As2S2Se (space group R-3m, rhombohedral), constrained to the Sc2S2Se lattice
functional: HLE17
effective mass of electrons: 0.20 m₀

wurtzite ZnTe (space group P6_3mc, hexagonal), (10-10) plane strained biaxially by -2.4%
functional: r²SCAN
effective mass of electrons: 0.20 m₀
measured: unstrained ZnTe (phase not stated): electron mass = 0.122 m_e (3.5 K, cyclotron resonance)

GaY3N4 (space group C2/m, monoclinic)
functional: TASK
effective mass of electrons: 0.35 m₀

ordered Al0.5Ga1.5O3 (space group R3, rhombohedral), (0001) plane strained biaxially by +1%
functional: r²SCAN
effective mass of electrons: 0.29 m₀

C7H8Te (space group P21), on the lattice of C7H8Se
functional: r2SCAN+D3(BJ)
remark: doubtful
effective mass of electrons: 2.28 m₀

NaBaHgSb (space group F-43m, cubic)
functional: PBEsol
effective mass of electrons: 0.18 m₀

1:2 ordered perovskite Ba3MgTa2O9
functional: HLE17
effective mass of electrons: 0.92 m₀

C6H6S6 (space group P2_1/c, monoclinic)
functional: HSE06+D3(BJ)
effective mass of electrons: 1.42 m₀

C6F4Br2 (space group P21/c)
functional: optB88-vdW
effective mass of electrons: 0.67 m₀

Mg2HgZnSeTe3 (space group P1, triclinic)
functional: r²SCAN
effective mass of electrons: 0.13 m₀

YGeTaO6 (space group P-31m)
functional: SCAN+rVV10
effective mass of electrons: 2.01 m₀

MgCdHg4Se2Te4 (space group C2, monoclinic)
functional: PBEsol
remark: doubtful: it relaxed to a cell whose proportions differ from the given one's by over 8%
effective mass of electrons: 0.47 m₀